{"compound": "gaseous Zr(OH)3", "system": "name: trihydroxozirconium", "method": "B2GP-PLYP-D3(BJ)//ωB97X-D3(BJ)", "remark": "not checked against measurements", "vertical ionization energy [eV]": 6.52, "adiabatic ionization energy [eV]": 6.35, "vertical electron affinity [eV]": 0.19, "adiabatic electron affinity [eV]": 0.28, "anion vertical detachment energy [eV]": 0.79}
{"compound": "gaseous Ti(OEt)2", "system": "name: diethoxotitanium", "method": "PBE0-D3(BJ)//ωB97X-D3(BJ)", "remark": "not checked against measurements", "vertical ionization energy [eV]": 6.46, "adiabatic ionization energy [eV]": 6.23, "vertical electron affinity [eV]": 0.32, "adiabatic electron affinity [eV]": 0.39, "anion vertical detachment energy [eV]": 0.40}
{"compound": "gaseous WHCl2", "system": "name: dichlorohydridotungsten", "method": "PBE0-D3(BJ)//ωB97X-D3(BJ)", "remark": "not checked against measurements", "vertical ionization energy [eV]": 8.42, "adiabatic ionization energy [eV]": 8.13, "vertical electron affinity [eV]": 1.44, "adiabatic electron affinity [eV]": 1.77, "anion vertical detachment energy [eV]": 2.25}
{"compound": "gaseous MoCl2(OH)", "system": "name: dichloro(hydroxo)molybdenum", "method": "r2SCAN-D4//ωB97X-D3(BJ)", "remark": "not checked against measurements", "vertical ionization energy [eV]": 8.69, "adiabatic ionization energy [eV]": 8.27, "vertical electron affinity [eV]": 1.04, "adiabatic electron affinity [eV]": 1.73, "anion vertical detachment energy [eV]": 2.79}
{"compound": "gaseous LuI", "system": "name: lutetium monoiodide", "method": "PBE0-D3(BJ)//ωB97X-D3(BJ)", "remark": "not checked against measurements", "vertical ionization energy [eV]": 6.81, "adiabatic ionization energy [eV]": 6.82}
{"compound": "gaseous GeH2(OMe)", "system": "name: dihydrido(methoxo)germanium", "method": "B2GP-PLYP-D3(BJ)//ωB97X-D3(BJ)", "remark": "not checked against measurements", "vertical ionization energy [eV]": 8.22, "adiabatic ionization energy [eV]": 7.20, "vertical electron affinity [eV]": 0.96, "adiabatic electron affinity [eV]": 1.75, "anion vertical detachment energy [eV]": 2.48}
{"compound": "gaseous HOCH2CH2OH", "system": "name: ethylene glycol", "method": "B2GP-PLYP-D3(BJ)//ωB97X-D3(BJ)", "vertical ionization energy [eV]": 10.66, "adiabatic ionization energy [eV]": 9.54}
{"compound": "gaseous CHCl", "system": "name: chloromethylene", "method": "CCSD(T)//ωB97X-D3(BJ)", "remark": "a ground state's spin is unsure; spin-contaminated", "vertical ionization energy [eV]": 9.69, "adiabatic ionization energy [eV]": 9.13, "adiabatic electron affinity [eV]": 1.23}